compound, symmetry, system, theory, remark, result
In2SrI4 (100) surface, C2/m, 18.2 Å film, HSE06 hybrid DFT, -, ⟨dNN⟩ 3.267 Å; extent of the slab's atomic coordinates along the surface normal 17.03 Å; min. internuclear distance 3.235 Å
Mn2Co, I41/amd, "(001) surface, 15.6 Å film", DFT (PBEsol), not the ground state; doubtful, ⟨dNN⟩ 2.429 Å; extent of the slab's atomic coordinates along the surface normal 14.34 Å; min. internuclear distance 2.401 Å
TiSiO4, P-421m, "(001) surface, 5.7 Å film", HSE06 hybrid DFT, -, ⟨dNN⟩ 1.676 Å; extent of the slab's atomic coordinates along the surface normal 4.675 Å; min. internuclear distance 1.628 Å
GaCoIrSc (110) surface, F-43m, 8.6 Å film, DFT (PBEsol), -, ⟨dNN⟩ 2.543 Å; extent of the slab's atomic coordinates along the surface normal 6.815 Å; min. internuclear distance 2.451 Å
ScRbGeBr6 (11-20) surface, P312, 7.0 Å film, DFT (PBEsol), -, ⟨dNN⟩ 2.616 Å; extent of the slab's atomic coordinates along the surface normal 6.248 Å; min. internuclear distance 2.440 Å
ScZr4N5, -, "(110) film, about 10 Å thick ({210} on the underlying cubic axes), with P for the outermost N", DFT (PBEsol), -, ⟨dNN⟩ 2.197 Å; vertical height h between the lowest and highest atoms 10.53 Å; distance from a substituent to the closest unsubstituted atom of the slab 2.415 Å
orthorhombic VLaO3 (100) surface, -, 11.0 Å film, DFT (PBEsol), not the ground state, ⟨dNN⟩ 2.031 Å; extent of the slab's atomic coordinates along the surface normal 10.13 Å; min. internuclear distance 1.880 Å
Y4N3 (100) surface, I4/mmm, 4.9 Å film, r2SCAN meta-GGA, -, ⟨dNN⟩ 2.284 Å; extent of the slab's atomic coordinates along the surface normal 2.608 Å; min. internuclear distance 2.243 Å
Tl2WBr6, I4/m, "(101) surface, 11.7 Å film", r2SCAN meta-GGA, -, ⟨dNN⟩ 2.705 Å; extent of the slab's atomic coordinates along the surface normal 9.054 Å; min. internuclear distance 2.503 Å
FeMn (11-20) surface, P-6m2, 8.5 Å film, DFT (PBEsol), doubtful, ⟨dNN⟩ 2.377 Å; extent of the slab's atomic coordinates along the surface normal 7.473 Å; min. internuclear distance 2.343 Å
RbK2PtO4, I-4m2, "(100) surface, 12.7 Å film", r2SCAN meta-GGA, -, ⟨dNN⟩ 2.184 Å; extent of the slab's atomic coordinates along the surface normal 11.62 Å; min. internuclear distance 1.838 Å
AuSrSbSe3 (010) surface, P21/m, 6.0 Å film, DFT (PBEsol), -, ⟨dNN⟩ 2.626 Å; extent of the slab's atomic coordinates along the surface normal 4.859 Å; min. internuclear distance 2.453 Å
IrBiP, P21/c, "(001) surface, 8.8 Å film", r2SCAN meta-GGA, -, ⟨dNN⟩ 2.411 Å; extent of the slab's atomic coordinates along the surface normal 7.559 Å; min. internuclear distance 2.225 Å
WGe2 (100) surface, Pnma, 12.7 Å film, r2SCAN meta-GGA, -, ⟨dNN⟩ 2.586 Å; extent of the slab's atomic coordinates along the surface normal 11.70 Å; min. internuclear distance 2.530 Å
Ga5Au2 (001) surface, C2/c, 9.8 Å film, DFT (PBEsol), -, ⟨dNN⟩ 2.564 Å; extent of the slab's atomic coordinates along the surface normal 8.062 Å; min. internuclear distance 2.514 Å
MnGaGe, I4/mmm, "(100) surface, 7.8 Å film", r2SCAN meta-GGA, -, ⟨dNN⟩ 2.547 Å; extent of the slab's atomic coordinates along the surface normal 6.571 Å; min. internuclear distance 2.483 Å
TlK2Br3 (010) surface, Immm, 9.8 Å film, HSE06 hybrid DFT, -, ⟨dNN⟩ 3.295 Å; extent of the slab's atomic coordinates along the surface normal 6.764 Å; min. internuclear distance 3.281 Å
Ru2Si, -, "(010)-oriented film, about 8 Å thick, with W for the outermost Ru", DFT (PBEsol), -, ⟨dNN⟩ 2.476 Å; vertical height h between the lowest and highest atoms 6.663 Å; distance from a substituent to the closest unsubstituted atom of the slab 2.534 Å
Ga6Sn, P4/nbm, "(101) surface, 11.8 Å film", DFT (PBEsol), -, ⟨dNN⟩ 2.682 Å; extent of the slab's atomic coordinates along the surface normal 10.39 Å; min. internuclear distance 2.553 Å
TiTa2O6 (001) surface, P42/mnm, 17.8 Å film, r2SCAN meta-GGA, -, ⟨dNN⟩ 1.957 Å; extent of the slab's atomic coordinates along the surface normal 16.64 Å; min. internuclear distance 1.875 Å
NaSnF2Br, P21/m, "(010) surface, 4.0 Å film", DFT (PBEsol), -, ⟨dNN⟩ 2.250 Å; extent of the slab's atomic coordinates along the surface normal 2.486 Å; min. internuclear distance 2.072 Å
USeO5, P21/m, "nanosheet, 2 layers", r2SCAN+D3(BJ), -, ⟨dNN⟩ 1.731 Å; vertical height h between the lowest and highest atoms 8.679 Å; mean interlayer distance 5.394 Å
BiSnAu2 (100) surface, Pmmn, 8.8 Å film, r2SCAN meta-GGA, -, ⟨dNN⟩ 2.815 Å; extent of the slab's atomic coordinates along the surface normal 6.600 Å; min. internuclear distance 2.759 Å
Ni2Co2Fe (110) surface, I4mm, 7.0 Å film, DFT (PBEsol), -, ⟨dNN⟩ 2.399 Å; extent of the slab's atomic coordinates along the surface normal 5.268 Å; min. internuclear distance 2.364 Å
PdScP (10-10) surface, P-62m, 11.3 Å film, r2SCAN meta-GGA, -, ⟨dNN⟩ 2.522 Å; extent of the slab's atomic coordinates along the surface normal 10.08 Å; min. internuclear distance 2.439 Å
Ni2Ti3Zr2 (110) surface, C2/m, 14.3 Å film, r2SCAN meta-GGA, -, ⟨dNN⟩ 2.461 Å; extent of the slab's atomic coordinates along the surface normal 12.89 Å; min. internuclear distance 2.350 Å
CoRuHfSc (110) surface, F-43m, 8.9 Å film, r2SCAN meta-GGA, -, ⟨dNN⟩ 2.635 Å; extent of the slab's atomic coordinates along the surface normal 6.968 Å; min. internuclear distance 2.561 Å
NbMo3S8, Cm, "sheet, 1 layer", r2SCAN+D3(BJ), -, ⟨dNN⟩ 2.407 Å; vertical height h between the lowest and highest atoms 3.118 Å; lattice parameter a 3.227 Å; length of lattice vector b 11.18 Å
GaIn2As2Sb (100) surface, I-4m2, 10.7 Å film, r2SCAN meta-GGA, -, ⟨dNN⟩ 2.585 Å; extent of the slab's atomic coordinates along the surface normal 9.582 Å; min. internuclear distance 2.432 Å
Bi2S3 (0001) surface, R-3c, 9.3 Å film, HSE06 hybrid DFT, -, ⟨dNN⟩ 2.643 Å; extent of the slab's atomic coordinates along the surface normal 7.775 Å; min. internuclear distance 2.552 Å
CaCuIn2, Cmcm, "(010) surface, 5.3 Å film", DFT (PBEsol), -, ⟨dNN⟩ 2.842 Å; extent of the slab's atomic coordinates along the surface normal 3.804 Å; min. internuclear distance 2.718 Å
GaZr4Si, -, "(101)-oriented film, about 8 Å thick (on the ordered crystal's own axes), with Al for the outermost Ga", DFT (PBEsol), -, ⟨dNN⟩ 2.735 Å; vertical height h between the lowest and highest atoms 6.718 Å; distance from a substituent to the closest unsubstituted atom of the slab 2.735 Å